Calculated properties

We ran r2SCAN+rVV10 on Cs5P2I (space group I4/mcm) and found that its distance to the next valence band is 0.00 eV.

When intermetallic Zr3Sn (space group No. 63) is calculated with r²SCAN, the states at the Fermi level per eV per atom of its element (Zr 4d) is 0.80, the states at the Fermi level per eV per atom of its element (Sn 5s) is 0.021 and the states at the Fermi level per eV per atom of its element (Sn 5p) is 0.14.

When ThHTeI (space group No. 160) is calculated with r2SCAN+rVV10, the field gradient Vzz (Th) is 13.2 ×10²¹ V/m², the field gradient's asymmetry (Th) is 0.00, the quadrupole coupling size (Th) is 994 MHz, the highest NQR line (Th) is 298 MHz, the field gradient Vzz (H) is -0.41 ×10²¹ V/m² and the field gradient's asymmetry (H) is 0.00.

We ran r2SCAN+rVV10 on the thallium zirconium bromide Tl3ZrBr6 (space group No. 14) and found that its mean Bader charge (Tl) is 0.69 e, its mean Bader charge (Zr) is 1.92 e and its mean Bader charge (Br) is -0.67 e.

We ran r²SCAN on intermetallic Ag5Sn (space group No. 5) and found that its absorption of a small sphere in water (400 to 700 nm) is 18 μm²/μm³ and its absorption of a small sphere in water (700 to 1350 nm) is 2.4 μm²/μm³.

When the palladium platinum germanide Pd2PtGe2 (space group No. 36) is calculated with r²SCAN, the mean Bader basin volume (Pd) is 16.3 Å³, the mean Bader basin volume (Pt) is 19.7 Å³ and the mean Bader basin volume (Ge) is 13.8 Å³.

We ran r²SCAN on Sr8CaMg2 (space group C2/m) and found that its site moments (Ca) is 0.05 μB and its site moments (Mg) is 0.05 μB.

When intermetallic La2Mg4PdAg (space group No. 38) is calculated with r²SCAN, the interband ε2 (0.5 eV) is 61, the interband ε2 (0.75 eV) is 47, the interband ε2 (1 eV) is 32, the interband ε2 (1.25 eV) is 27, the interband ε2 (1.5 eV) is 32 and the interband ε2 (2 eV) is 20.